Task: estimate the PET-OMAD-S (machine-learned potential) result for S2Zr (space group I41/amd).
Answer: energy difference ΔE with respect to the P42/nmc phase -89.36 meV/atom

Task: estimate the rSCAN result for anatase-type O2Zr (remark: doubtful: it includes the strain energy of another functional's geometry).
Answer: energy difference ΔE with respect to the P42/nmc phase 21.89 meV/atom